DFT results

With MACE-MPA-0 (machine-learned potential), we obtain for the (11-20) surface plane of europium digermanide (EuGe2) (P6/mmm) (thickness t = 6.6 Å) a surface energy σ of 0.53 J/m².
Calculations on the (110) surface plane of ordered Sn0.5Ge0.5Se (Cmc21) (thickness t = 12.5 Å) with HSE06@PBE yield a computed energy gap of 1.55 eV.